Simulation summary

Formula & Method & Remark & Calculated optical band gap (Tauc) [eV] & n at 633 nm \\
\hline
a-Al–Y–O (37.6 at.% Al, 2.4 at.% Y and 60 at.% O) & r²SCAN with HSE06's shift & a learned potential made the glass & 5.724 & 1.697 \\
amorphous Ta92Ti8 oxide & r²SCAN with HSE06's shift & a learned potential made the glass & 4.582 & 2.104 \\